Calculated properties

1. reaction Al(N(CH3)2)3* → Al(N(CH3)2)2* + N(CH3)2* on Al/Ni-terminated NiAl(110) precovered with 2.4 dmap per nm², 1.64 nm² cell, dmap: 1-dimethylamino-2-propoxide: harmonic transition-state theory on optB88-vdW//rev-vdW-DF2 (remark: the same calculation in rev-vdW-DF2 missed its lab check on clean surfaces' barriers; the surface itself rearranges; the layer rearranges into a higher form than its reference, and a lower one may exist; the layer has a lower arrangement that the search missed; may be too fast, as any rise to the separated fragments isn't counted) log10 k_fwd (s⁻¹) at 200 °C 4.9, log10 k_fwd (s⁻¹) at 300 °C 6.4, log10 k_fwd (s⁻¹) at 400 °C 7.5